{"formula": "LuKO₂", "sg": "P6₃/mmc", "case": "[1-100], [11-20] shear strain component = +2.25%", "xc": "HSE06 hybrid DFT", "remark": "without LO-TO splitting", "highest phonon wavenumber at q = 0 (without LO–TO splitting) [1/cm]": 509}
{"formula": "SrCa2TeO6", "sg": "R-3", "xc": "r2SCAN+D4", "remark": "without LO-TO splitting", "highest phonon wavenumber at q = 0 (without LO–TO splitting) [1/cm]": 719}
{"formula": "MgSc2CSn", "sg": "P4/mmm", "xc": "r2SCAN meta-GGA", "remark": "without LO-TO splitting", "highest phonon wavenumber at q = 0 (without LO–TO splitting) [1/cm]": 597}
{"formula": "Sr2Ca2Mg2AsP3", "sg": "Cm", "xc": "HSE06 hybrid DFT", "remark": "without LO-TO splitting", "highest phonon wavenumber at q = 0 (without LO–TO splitting) [1/cm]": 344}
{"formula": "B₅PAsSb₃", "sg": "R3m", "case": "under biaxial strain of +1.5% in the (10-10) plane", "xc": "DFT (PBEsol)", "remark": "without LO-TO splitting", "highest phonon wavenumber at q = 0 (without LO–TO splitting) [1/cm]": 726}
{"formula": "SnPb₅S₅Se", "sg": "P3m1", "case": "under biaxial strain of +3.6% in the (0001) plane", "xc": "DFT (PBEsol)", "remark": "without LO-TO splitting", "highest phonon wavenumber at q = 0 (without LO–TO splitting) [1/cm]": 220}
{"formula": "Heusler SnCo₂Sc", "case": "under an applied pressure of 15 GPa", "xc": "r2SCAN meta-GGA", "remark": "without LO-TO splitting", "highest phonon wavenumber at q = 0 (without LO–TO splitting) [1/cm]": 303}
{"formula": "Al₃In₂Sb₅", "sg": "I-4m2", "case": "under an applied pressure of 1 GPa", "xc": "r2SCAN meta-GGA", "remark": "without LO-TO splitting", "highest phonon wavenumber at q = 0 (without LO–TO splitting) [1/cm]": 332}
{"formula": "Cu3AsSe4", "sg": "P-43m", "xc": "DFT (PBEsol)", "remark": "without LO-TO splitting", "highest phonon wavenumber at q = 0 (without LO–TO splitting) [1/cm]": 219}
{"formula": "Hg₃MgSeTe₂S", "sg": "Pm", "xc": "PET-OMat-S (machine-learned potential)", "remark": "without LO-TO splitting", "highest phonon wavenumber at q = 0 (without LO–TO splitting) [1/cm]": 324}
{"formula": "CuLuSi", "sg": "P6₃mc", "case": "under biaxial strain of +2% in the (0001) plane", "xc": "DFT (PBEsol)", "remark": "without LO-TO splitting", "highest phonon wavenumber at q = 0 (without LO–TO splitting) [1/cm]": 306}
{"formula": "Ru₃CoY₂P₄", "sg": "C222", "case": "(001)-plane biaxial strain: +2%, cell clamped out of plane", "xc": "PET-OMat-S (machine-learned potential)", "remark": "without LO-TO splitting", "highest phonon wavenumber at q = 0 (without LO–TO splitting) [1/cm]": 376}
{"formula": "rock-salt NbC", "sg": "Fm-3m", "xc": "HSE06 hybrid DFT", "remark": "without LO-TO splitting", "highest phonon wavenumber at q = 0 (without LO–TO splitting) [1/cm]": 544, "measured": "zone-centre TO phonon = 17 THz (zone-centre optical mode, TO and LO not distinguished)"}
{"formula": "In₂ScYN₄", "sg": "P4/mmm", "xc": "DFT (PBEsol)", "remark": "without LO-TO splitting", "highest phonon wavenumber at q = 0 (without LO–TO splitting) [1/cm]": 499}
{"formula": "TcRbF₆", "sg": "Fm-3m", "case": "under biaxial strain of +2% in the (110) plane", "xc": "WC", "remark": "without LO-TO splitting", "highest phonon wavenumber at q = 0 (without LO–TO splitting) [1/cm]": 656}
{"formula": "Ni₃IrLu₂", "sg": "R-3m", "xc": "SevenNet-0 (machine-learned potential)", "remark": "without LO-TO splitting", "highest phonon wavenumber at q = 0 (without LO–TO splitting) [1/cm]": 242}
{"formula": "RhIr₂V", "sg": "P4/mmm", "case": "under biaxial strain of +2% in the (110) plane", "xc": "optB88-vdW", "remark": "without LO-TO splitting", "highest phonon wavenumber at q = 0 (without LO–TO splitting) [1/cm]": 195}
{"formula": "Pb2SnSSe2", "sg": "P-3m1", "xc": "r2SCAN meta-GGA", "remark": "without LO-TO splitting", "highest phonon wavenumber at q = 0 (without LO–TO splitting) [1/cm]": 204}
{"formula": "Rh₃W", "sg": "P6₃/mmc", "xc": "HSE06 hybrid DFT", "remark": "without LO-TO splitting", "highest phonon wavenumber at q = 0 (without LO–TO splitting) [1/cm]": 252}
{"formula": "Al₂Nb", "sg": "P6/mmm", "xc": "DFT (PBEsol)", "remark": "without LO-TO splitting", "highest phonon wavenumber at q = 0 (without LO–TO splitting) [1/cm]": 390}
{"formula": "GaAg₃", "sg": "Pm-3m", "case": "(111)-plane biaxial strain: +1.6%, cell clamped out of plane", "xc": "PET-OMat-S (machine-learned potential)", "remark": "without LO-TO splitting", "highest phonon wavenumber at q = 0 (without LO–TO splitting) [1/cm]": 137}
{"formula": "Rb6Au4BrCl", "sg": "I4/mmm", "case": "on the lattice of Cs6Au4BrCl", "xc": "DFT (PBEsol)", "remark": "without LO-TO splitting", "highest phonon wavenumber at q = 0 (without LO–TO splitting) [1/cm]": 96}
{"formula": "KLi6AsO6", "sg": "R-3m", "xc": "PET-OMAD-S (machine-learned potential)", "remark": "without LO-TO splitting", "highest phonon wavenumber at q = 0 (without LO–TO splitting) [1/cm]": 627}
{"formula": "V₂Mg₃O₈", "sg": "Cmce", "case": "under biaxial strain of +1% in the (100) plane", "xc": "r2SCAN meta-GGA", "remark": "without LO-TO splitting", "highest phonon wavenumber at q = 0 (without LO–TO splitting) [1/cm]": 922}
{"formula": "In2Ga2As3Sb", "sg": "Amm2", "xc": "r2SCAN meta-GGA", "remark": "without LO-TO splitting", "highest phonon wavenumber at q = 0 (without LO–TO splitting) [1/cm]": 233}
{"formula": "ZnMgO₂", "sg": "P4/nmm", "xc": "DFT (PBEsol)", "remark": "without LO-TO splitting", "highest phonon wavenumber at q = 0 (without LO–TO splitting) [1/cm]": 566}
{"formula": "CsHI2", "sg": "C2/c", "xc": "r2SCAN+rVV10", "remark": "without LO-TO splitting", "highest phonon wavenumber at q = 0 (without LO–TO splitting) [1/cm]": 828}
{"formula": "CdNaAs", "sg": "P-6m2", "xc": "DFT (PBEsol)", "remark": "without LO-TO splitting", "highest phonon wavenumber at q = 0 (without LO–TO splitting) [1/cm]": 212}
{"formula": "Fe3Al", "sg": "Fm-3m", "case": "+1.2% biaxial strain in the (111) plane", "xc": "r2SCAN meta-GGA", "remark": "without LO-TO splitting", "highest phonon wavenumber at q = 0 (without LO–TO splitting) [1/cm]": 359}
{"formula": "CrC", "sg": "Fm-3m", "case": "under biaxial strain of +1.6% in the (110) plane", "xc": "r2SCAN meta-GGA", "remark": "without LO-TO splitting", "highest phonon wavenumber at q = 0 (without LO–TO splitting) [1/cm]": 446}
{"formula": "MnCu8", "sg": "I4/mmm", "case": "on the lattice of MnPt8", "xc": "DFT (PBEsol)", "remark": "without LO-TO splitting", "highest phonon wavenumber at q = 0 (without LO–TO splitting) [1/cm]": 137}
{"formula": "La3N2", "sg": "R-3m", "xc": "rVV10", "remark": "without LO-TO splitting", "highest phonon wavenumber at q = 0 (without LO–TO splitting) [1/cm]": 309}